Calculated properties

## copper [Fm-3m], cleavage fracture on a (100) plane decorated with As_Cu substitutional defects, As coverage 3.92 atoms nm⁻² or 1 per 4 primitive 1×1 cells, no net cell charge, cleavage through a 1.79 Å interlayer gap
DFT-r2SCAN results
remark: this method missed its lab check
E_seg per As atom (bulk → relaxed cleavage surface, negative values weaken cohesion): -1.22 eV
relative change in relaxed cleavage energy compared with the pristine crystal: -22.0 %